Computed values

[HSE06] barium disulfide in C2/c, monoclinic: theoretical direct band gap = 2.590 eV
[PBE] ordered Mg0.5Zn0.5O in R-3m, rhombohedral, +3% uniaxial strain along [0001]: lowest optical-branch frequency at the BZ center (negative for an imaginary mode) = 135.4 cm^-1, mean clamped-ion dielectric constant = 4.121
[PBEsol] ordered Ba0.5Sr0.5TiO3 in Pmm2, orthorhombic, +2.25% uniaxial strain along [100]: lattice constant a = 4.021 Å, b-axis lattice constant = 7.825 Å, unit cell dimension c = 3.945 Å, mass per unit volume = 5.574 g/cm^3, mean NN distance = 2.090 Å, smallest first-neighbour distance of barium = 2.786 Å
[LDA] C2 Nb1 V1 in P-6m2, hexagonal, at 15 GPa: electronic DOS in a window of about ±0.2 eV centered on the Fermi energy = 0.879 states/eV per atom, average electron speed at the Fermi level = 2.848 10⁵ m/s, maximum site-projected spin moment = 0.001 μ_B
[LDA (VWN)+U] CdCl2-type NiCl2 in R-3m: total magnetic moment per atom = 0.67 Bohr magnetons per atom
[PBE+U] Co1 Cs2 O4 Zn2 in C2/c, monoclinic: maximum site-projected spin moment = 2.640 μ_B
[PBE] NaCl-type zirconium monoarsenide: bulk modulus K = 119 GPa
[MACE-MPA-0 (machine-learned potential)] Al1 Cu9 Pt2 in P4/mmm, tetragonal: volume = 12.8 A^3/atom